First-principles data

[DFT-LDA] TiSi3O8 (#10), N at the O position (N_O) (site 4 of 4), 12.5% N: total magnetization of the cell = 0.978 μ_B, largest local spin magnetic moment μ_spin = 0.285 μ_B
[r2SCAN meta-GGA] Fr2TlRhF6 (#225), Mg at the Tl position (Mg_Tl), 1 in 4: total magnetization of the cell = 1 μ_B, largest local spin magnetic moment μ_spin = 0.267 μ_B
[DFT (PBEsol)] MnTiF6 (#225), Cl at the F position (Cl_F), 1 in 24: total magnetization of the cell = 20 μ_B, largest local spin magnetic moment μ_spin = 4.279 μ_B
[r2SCAN+D3(BJ)-ATM] anatase TiO2 (#141), Y at the Ti position (Y_Ti), 1 in 18: total magnetization of the cell = 1 μ_B, largest local spin magnetic moment μ_spin = 0.189 μ_B
[DFT-LDA] Al2CO (#122), F at the O position (F_O), 1 in 8 (remark: doubtful): total magnetization of the cell = 0.144 μ_B, largest local spin magnetic moment μ_spin = 0.004 μ_B
[r2SCAN+D3(BJ)] Mg3Zn3S4Se2 (#156), Al at the Zn position (Al_Zn) (site 2 of 3), 1 in 12 (remark: doubtful): total magnetization of the cell = 0.480 μ_B, largest local spin magnetic moment μ_spin = 0.046 μ_B
[mBEEF] Mg2SnZnO4 (Pmm2), Cu substituting for Zn, 1 in 4: total magnetization of the cell = 1 μ_B, largest local spin magnetic moment μ_spin = 0.520 μ_B
[DFT (PBEsol)] SrBiVO5 (#2), neutral vanadium vacancy (Vac_V), 32-atom cell: total magnetization of the cell = 1 μ_B, largest local spin magnetic moment μ_spin = 0.294 μ_B
[BLYP] CaSiO3-walstromite, Na at the Ca position (Na_Ca) (site 3 of 3), 1 in 6: total magnetization of the cell = 1 μ_B, largest local spin magnetic moment μ_spin = 0.420 μ_B
[r2SCAN meta-GGA] Al2CS (#122), As at the S position (As_S), 1 in 10: total magnetization of the cell = 1 μ_B, largest local spin magnetic moment μ_spin = 0.277 μ_B
[SCAN+rVV10] Mg5MnS6 (#12), neutral F interstitial defect (F_i), 36-atom cell: total magnetization of the cell = 14 μ_B, largest local spin magnetic moment μ_spin = 4.427 μ_B
[r2SCAN+D3(BJ)] thortveitite-type Ca2As2O7 (#12), H at the O position (H_O) (site 1 of 3), 1 in 21: total magnetization of the cell = 1 μ_B, largest local spin magnetic moment μ_spin = 0.084 μ_B
[r2SCAN meta-GGA] BaRuSbO6 (#149), neutral Ru self-interstitial (Ru_i), 27-atom cell: total magnetization of the cell = 7.001 μ_B, largest local spin magnetic moment μ_spin = 1.657 μ_B
[mTASK] CdZn3Se4 (R3m), neutral Zn vacancy (site 1 of 3), 32-atom cell (remark: doubtful: the moment doesn't fit the electron count, so bands are partly filled on this k-mesh): total magnetization of the cell = 1.573 μ_B, largest local spin magnetic moment μ_spin = 0.227 μ_B
[LDA+U] Ba3SiO5 (#140), Mn at the Si position (Mn_Si), 1 in 4: total magnetization of the cell = 3 μ_B, largest local spin magnetic moment μ_spin = 2.622 μ_B
[r2SCAN meta-GGA] W2STe3 (#164), Nb at the W position (Nb_W) (next to 6 Te), 8.33% Nb (remark: doubtful): total magnetization of the cell = 0.183 μ_B, largest local spin magnetic moment μ_spin = 0.039 μ_B
[BEEF-vdW] Na2MnGeO4 (#7), Cu at the Mn position (Cu_Mn), 1 in 4 (remark: doubtful: the moment doesn't fit the electron count, so bands are partly filled on this k-mesh): total magnetization of the cell = 15.56 μ_B, largest local spin magnetic moment μ_spin = 4.362 μ_B
[r2SCAN meta-GGA] Mg2SiO4 (#227), Ta at the Mg position (Ta_Mg), 1 in 8: total magnetization of the cell = 0.999 μ_B
[r2SCAN+D4] LaO2 (#12), P at the O position (P_O) (5-fold site), 1 in 36: total magnetization of the cell = 1 μ_B, largest local spin magnetic moment μ_spin = 0.144 μ_B
[rVV10] MoVSe4 (#51), neutral antisite Se on the vanadium sublattice (Se_V), 24-atom cell (remark: doubtful): total magnetization of the cell = 1.047 μ_B
[vdW-DF-cx] Au2BrI, S substituting for I in a sheet, 1 in 9 (remark: doubtful: the moment doesn't fit the electron count, so bands are partly filled on this k-mesh): total magnetization of the cell = 0.567 μ_B, largest local spin magnetic moment μ_spin = 0.234 μ_B
[r2SCAN meta-GGA] Ga3Al2As4Sb (#8), neutral Al vacancy (V_Al) (site 1 of 2), 30-atom cell (remark: doubtful: the moment doesn't fit the electron count, so bands are partly filled on this k-mesh): total magnetization of the cell = 1.239 μ_B, largest local spin magnetic moment μ_spin = 0.261 μ_B
[DFT (PBEsol)] pyrite-type SnN2, neutral N vacancy (V_N), 24-atom cell (remark: doubtful): total magnetization of the cell = 0.116 μ_B, largest local spin magnetic moment μ_spin = 0.018 μ_B
[MS-B86bl] NaMnBi (#129), Ge at the Bi position (Ge_Bi), 1 in 8 (remark: doubtful): total magnetization of the cell = 0.109 μ_B, largest local spin magnetic moment μ_spin = 3.966 μ_B
[HSE06 hybrid DFT] Ba3SrTa2O9 (#164), Cs at the Ba position (Cs_Ba) (12-fold site), 11.1% Cs: total magnetization of the cell = 1 μ_B, largest local spin magnetic moment μ_spin = 0.141 μ_B
[DFT-LDA] sanmartinite (ZnWO4), As at the W position (As_W), 1 in 4: total magnetization of the cell = 0.999 μ_B, largest local spin magnetic moment μ_spin = 0.211 μ_B
[PBEsol+SOC] CdCN2 (#166), Cr at the Cd position (Cr_Cd), 1 in 8: total magnetization of the cell = 4.001 μ_B, largest local spin magnetic moment μ_spin = 3.470 μ_B, maximum on-site orbital magnetic moment (absolute value) = 0.042 μ_B
[mBEEF] zircon-type ZrSiO4, Be at the Si position (Be_Si), 25% Be: total magnetization of the cell = 2 μ_B, largest local spin magnetic moment μ_spin = 0.379 μ_B
[HSE06 hybrid DFT] double perovskite Ba2LuIrO6, neutral antisite Lu on the Ba sublattice (Lu_Ba), 30-atom cell: total magnetization of the cell = 5 μ_B, largest local spin magnetic moment μ_spin = 0.995 μ_B
[optPBE-vdW] CuHgF5 (#12), Zn at the Cu position (Zn_Cu), 1 in 4 (remark: doubtful: the moment doesn't fit the electron count, so bands are partly filled on this k-mesh): total magnetization of the cell = 1.755 μ_B, largest local spin magnetic moment μ_spin = 0.810 μ_B
[GAM] orthorhombic CuGeO3, As at the O position (As_O) (3-fold site), 1 in 18 (remark: not the ground state): total magnetization of the cell = 1.011 μ_B, largest local spin magnetic moment μ_spin = 0.456 μ_B
[DFT-LDA] BaAlSnH (#156), neutral Sn vacancy (V_Sn), 36-atom cell (remark: doubtful): total magnetization of the cell = 0.496 μ_B, largest local spin magnetic moment μ_spin = 0.018 μ_B